| Compound | Space group | System | Method | Remark | Result |
|---|---|---|---|---|---|
| gas-phase dissociative electron attachment e⁻ + Hf(SiMe3)Cl3 → HfCl3⁻ + SiMe3 | - | - | r2SCAN-D4//ωB97X-D3(BJ) | not checked against measurements | thermochemical threshold at 0 K 1.42 eV |
| amorphous HfO2 film surface with an areal OH density of 6.7/nm² | - | reaction O-H* + Mo(C6H6)2 → O-Mo(C6H6)(C6H6·H)*, lateral cell area 1.19 nm², under 10 Pa of gas | transition-state theory on ωB97M-V//r2SCAN+rVV10 | r2SCAN+rVV10 missed its lab check on sticking probabilities; a lower path may exist; a structure isn't fully relaxed; one patch of a glass that a learned potential made; the product can fall back, so it assumes a further step that takes 1 s; with estimated vibrations | log10 of the site-normalised net rate (s⁻¹) at 150 °C, parallel reactions not considered -15.9; log10 of the site-normalised net rate (s⁻¹) at 250 °C, parallel reactions not considered -14.1; log10 of the site-normalised net rate (s⁻¹) at 350 °C, parallel reactions not considered -13.9; log10 of the site-normalised net rate (s⁻¹) at 450 °C, parallel reactions not considered -13.7 |
| SiCH3 adsorbed on the Si-terminated (112) surface of tetragonal WSi2 | - | - | RPBE//rev-vdW-DF2 | the same calculation in rev-vdW-DF2 missed its lab check | ΔE_form with CH4, SiH4 and H2 gases as the energy reference 0.32 eV |
| gas-phase dissociative ionization e⁻ + Ir(C5Me5)(CO) → Ir(C5Me5) + CO⁺ + 2 e⁻ | - | - | r2SCAN-D4//ωB97X-D3(BJ) | not checked against measurements; a ground state's spin is unsure | thermochemical threshold at 0 K 17.08 eV |
| Al(C2H5)2F on the mixed aluminum/iridium-terminated IrAl (110) surface | - | - | rev-vdW-DF2 | this method missed its lab check on binding energies | free energy of adsorption with harmonic vibrational contributions at 200 °C and 10 Pa -0.73 eV; free energy of adsorption with harmonic vibrational contributions at 300 °C and 10 Pa -0.42 eV; free energy of adsorption with harmonic vibrational contributions at 400 °C and 10 Pa -0.11 eV |
| beta-Si3N4 | P63/m | C on N's site, charge 0, spin 1/2, on the N site with 3 Si at a mean 1.73 Å, about C3h symmetry, nucleus: Si with 3 N at 1.73 to 1.74 Å and 1 C at 1.81 Å, 1.81 Å from the atom with the most spin, mean of 3 alike | r2SCAN on HSE06 geometries | - | spin density integrated over the atom's Voronoi cell 0.015 electrons |
| α-quartz SiO2(0001) with a geminal silanol surface concentration of 9.7 × 10¹⁴ cm⁻² | - | surface O atom (bonded to H and Si, and to Al of the adsorbate; donating an H bond to O; 0.1 Å below the adsorbate-free surface's top heavy atom) beside intact adsorbed AlMe2Cl, surface concentration Γ = 0.70 nm⁻² | r2SCAN ΔSCF on r2SCAN+rVV10 geometries | its lab check passed, but had no case like this | O 1s XPS peak position on a binding-energy scale zeroed at the adsorbate-free surface's vacuum level and calibrated with one measured line 538.97 eV; oxygen 1s core-electron binding energy shift (ΔCEBE) from the same level in the substrate 0.97 eV; initial-state O 1s chemical shift referenced to the substrate signal 0.85 eV; final-state contribution to the O 1s core-level shift relative to the substrate peak 0.12 eV |
| ZnGaInO4 | P2/m | native gallium interstitial, Ga and Zn ordered in rows, charge +2, spin 1/2, about Cs symmetry, nucleus: In with 4 O at 2.07 to 2.12 Å, 2 Ga at 2.47 to 2.92 Å and 2 Zn at 2.89 Å, part of the defect and with the most spin | hybrid DFT (HSE06) | this charge is never the stable one | NQCC of ¹¹⁵In -150 MHz; η 0.18; spin density integrated over the atom's Voronoi cell 0.210 electrons; s contribution to the site's PAW-sphere spin magnetisation 0.126 electrons; p-projected spin magnetization within the atom's PAW sphere 0.060 electrons; d contribution to the site's PAW-sphere spin magnetisation 0.016 electrons |